First-principles data

## Ba2GaSnAs (010) surface [#11], 4.6 Å thin film
HSE12 results
electron affinity (EA): 2.2 eV

## Si7GeSn6 [#44], point defect V_Sn⁰ (site 2 of 6), 28-atom simulation cell, with respect to the elemental phases
DFT-PBEsol results
remark: doubtful: a reported test of magnetic order or of stability may not show what is said of it
formation energy: 1.7 eV